Calculated properties

tetragonal Hf₃TiO₈ (I4̄2m), neutral hafnium vacancy defect (Vac_Hf) (8-fold site), 24-atom supercell, elemental reference states; DFT-PBE (remark: doubtful: it includes the strain energy of another functional's geometry); defect formation energy: 16.76 eV
(110)-oriented cubic AlN surface (F4̄3m), 14.0 Å slab; DFT-PBE; surface energy: 2.22 J/m²
tetragonal HfTiN₂ (P4/mmm), hafnium-site bismuth (Bi_Hf), sublattice concentration 1/8; PET-OMat-S (machine-learned potential); substitution energy: 8.13 eV
WMoTe4 (P-6m2); DFT (r2SCAN); theoretical width of the largest electronic gap close to E_F: 0.863 eV; theoretical HOMO-LUMO gap: 0.863 eV
monoclinic Sn₄Ge₄Se₇Te (Pm); rVV10; cell parameter a: 9.027 angstrom; lattice parameter b: 4.151 angstrom; c lattice constant: 11.83 angstrom
CsRbSnCl6 (F-43m); DFT (r2SCAN) (remark: doubtful: it includes the strain energy of another functional's geometry); ΔH_mix relative to Cs₂SnCl₆ (Fm3̄m) and Rb₂SnCl₆ (Fm3̄m): 2.435 meV/atom
VO₂, thin film exposing the (001) face, thickness t ≈ 7 Å; DFT-PBE; electronic density of states near the Fermi level (within about 0.2 eV): 0.453 states/eV per atom; electron spin polarization in an energy window around E_F: 95.19 %; highest spin moment of any atom: 0.742 Bohr magnetons
rhombohedral GaBP₂ (R3m); DFT-PBEsol; harmonic mean of the directional hole effective masses: 0.260 m_e; Voigt–Reuss–Hill shear modulus: 81.00 GPa; VRH Young's modulus: 195.7 GPa; elastic constant C11: 213.2 GPa; elastic constant C12: 51.62 GPa